Calculated properties

## SnSTe (P2<sub>1</sub>/m)
r²SCAN+rVV10 results
V/N: 28 Å3/atom

## NaLiZnO<sub>2</sub> (P3m1), uniaxially strained by -2.4% along [0001]
DFT (r2SCAN) results
V/N: 11 Å3/atom

## LaScSb (I4/mmm)
N12 results
V/N: 27 Å3/atom

## ZrTiMo2Si2 (Pmn21)
hybrid DFT (HSE06) results
V/N: 16 Å3/atom